First-principles data

SnPtCo2O4 [C2/m], +1.6% biaxial strain in the (001) plane, other dimensions held by PBEsol (remark: doubtful) → energy relative to the unstrained cell 7.935 meV/atom
La2YLuO6 [P3m1], -1% biaxial strain in the (0001) plane by PBE → energy relative to the unstrained cell 2.204 meV/atom, mean in-plane stress, positive in tension -2.377 GPa
Sc2InGaN4 [P21/m, No. 11], biaxially strained by -2.4% in the (001) plane by r²SCAN → energy relative to the unstrained cell 20.15 meV/atom, mean in-plane stress, positive in tension -12.48 GPa
SrCaTi2O6 [Cmmm, No. 65], biaxially strained by -1% in the (001) plane by PBE → energy relative to the unstrained cell 2.385 meV/atom, mean in-plane stress, positive in tension -3.042 GPa
InGaAs2 [Cm, No. 8], uniaxial strain ∥ [010]: +1.6% by PBEsol → energy relative to the unstrained cell 1.481 meV/atom, uniaxial stress, positive in tension 1.196 GPa
W3Mo2N5 [P-6m2, No. 187], uniaxial strain ∥ [11-20]: +1.6% by PET-MAD-S 1.6 (machine-learned potential) → energy relative to the unstrained cell 2.804 meV/atom, uniaxial stress, positive in tension 5.597 GPa
lithium fluoride, uniaxial strain ∥ [001]: -0.8% by PBEsol → energy relative to the unstrained cell 0.202 meV/atom, uniaxial stress, positive in tension -0.897 GPa
TaNbCo6 [P-6m2], +2.4% biaxial strain in the (0001) plane, other dimensions held by PET-MAD-S 1.6 (machine-learned potential) → energy relative to the unstrained cell 21.75 meV/atom, mean in-plane stress, positive in tension 11.80 GPa
lithium hydride [Fm-3m, No. 225], uniaxial strain ∥ [111]: -2% by LDA → energy relative to the unstrained cell 1.215 meV/atom, uniaxial stress, positive in tension -2.187 GPa
calcite-type ferrous carbonate, uniaxial strain ∥ [1-100]: -1.5% by PET-OMat-S (machine-learned potential) → energy relative to the unstrained cell 1.192 meV/atom, uniaxial stress, positive in tension -2.354 GPa
Cu3Al5 [Pm, No. 6], under biaxial strain of -3.6% in the (001) plane, other dimensions fixed by EAM (force field) → energy relative to the unstrained cell 48.02 meV/atom, mean in-plane stress, positive in tension -17.19 GPa
B2 cobalt monoaluminide [Pm-3m, No. 221], biaxially strained by -1% in the (001) plane by PET-OMat-S (machine-learned potential) → energy relative to the unstrained cell 1.797 meV/atom, mean in-plane stress, positive in tension -2.449 GPa
AlBN2 [P3m1], -3.6% biaxial strain in the (0001) plane, other dimensions held by MACE-MPA-0 (machine-learned potential) → energy relative to the unstrained cell 39.26 meV/atom, mean in-plane stress, positive in tension -22.65 GPa
TaMoSe4, sheet, +3% uniaxial strain in its plane, at right angles to a shortest lattice vector by PET-MAD-S 1.6 (machine-learned potential) → energy relative to the unstrained cell 7.734 meV/atom, uniaxial stress, positive in tension 2.483 N/m
K2Ag2SeTe [P4mm, No. 99], uniaxial strain ∥ [001]: +2.4% by revPBE → energy relative to the unstrained cell 0.929 meV/atom, uniaxial stress, positive in tension 0.481 GPa
LiHgP [F-43m, No. 216], biaxially strained by +1% in the (111) plane by PBE+D3(BJ) → energy relative to the unstrained cell 1.409 meV/atom, mean in-plane stress, positive in tension 1.186 GPa
SiGe [P21/m, No. 11], biaxially strained by -1% in the (001) plane by Tersoff (force field) → energy relative to the unstrained cell 2.577 meV/atom, mean in-plane stress, positive in tension -1.969 GPa
Al4SbAs3 [P-43m, No. 215], biaxially strained by +0.75% in the (001) plane by PBEsol → energy relative to the unstrained cell 0.807 meV/atom, mean in-plane stress, positive in tension 0.723 GPa
TiSn3Se8 [P-3m1, No. 164], uniaxial ε_[1-100] = +2%, ε⊥ = 0 by PBE+D3(BJ) → energy relative to the unstrained cell 3.066 meV/atom, uniaxial stress, positive in tension 2.044 GPa
Ta3V3B8 [Cm], -1.2% biaxial strain in the (001) plane by MACE-MPA-0 (machine-learned potential) → energy relative to the unstrained cell 5.601 meV/atom, mean in-plane stress, positive in tension -7.874 GPa
WMoAl10 [P312], -1% biaxial strain in the (0001) plane by MACE-MPA-0 (machine-learned potential) → energy relative to the unstrained cell 2.706 meV/atom, mean in-plane stress, positive in tension -2.934 GPa
magnesia, uniaxial strain ∥ [111]: -2.4% by r²SCAN → energy relative to the unstrained cell 6.426 meV/atom, uniaxial stress, positive in tension -8.769 GPa
Ba3ZrTi2O9 [Pmm2, No. 25], under biaxial strain of +3.6% in the (001) plane, other dimensions fixed by r²SCAN → energy relative to the unstrained cell 38.26 meV/atom, mean in-plane stress, positive in tension 11.74 GPa
nickel monoxide [R-3m, No. 166], under biaxial strain of +3% in the (0001) plane, other dimensions fixed by PET-OMat-S (machine-learned potential) → energy relative to the unstrained cell 21.66 meV/atom, mean in-plane stress, positive in tension 11.62 GPa
bcc elemental iron, biaxially strained by +3% in the (001) plane by EAM (force field) → energy relative to the unstrained cell 14.28 meV/atom, mean in-plane stress, positive in tension 6.560 GPa
Ba2HfS4 [I4/mmm, No. 139], biaxially strained by -1.5% in the (100) plane by PET-MAD-S 1.6 (machine-learned potential) → energy relative to the unstrained cell 5.663 meV/atom, mean in-plane stress, positive in tension -2.259 GPa
LiCd5O3F5 [R3m, No. 160], biaxially strained by +1% in the (0001) plane by PBEsol → energy relative to the unstrained cell 0.923 meV/atom, mean in-plane stress, positive in tension 1.061 GPa
Li3LaBi2 [P-3m1, No. 164], biaxially strained by -2% in the (0001) plane by PET-OMat-S (machine-learned potential) → energy relative to the unstrained cell 5.219 meV/atom, mean in-plane stress, positive in tension -1.686 GPa
Fe2CoPd2Ni [Amm2, No. 38], uniaxial strain ∥ [010]: +3% by PET-OMat-S (machine-learned potential) → energy relative to the unstrained cell 3.632 meV/atom, uniaxial stress, positive in tension 3.098 GPa
Ta3SnS6 [P63/mcm], -2.4% biaxial strain in the (11-20) plane, other dimensions held by PBEsol → energy relative to the unstrained cell 13.40 meV/atom, mean in-plane stress, positive in tension -4.443 GPa
thorium orthogermanate [I41/amd, No. 141], uniaxial strain ∥ [100]: -3% by PBEsol → energy relative to the unstrained cell 10.66 meV/atom, uniaxial stress, positive in tension -8.149 GPa
Rb3K3Au2O2 [P-4m2, No. 115], uniaxial strain ∥ [110]: +2.4% by PBE → energy relative to the unstrained cell 1.250 meV/atom, uniaxial stress, positive in tension 0.553 GPa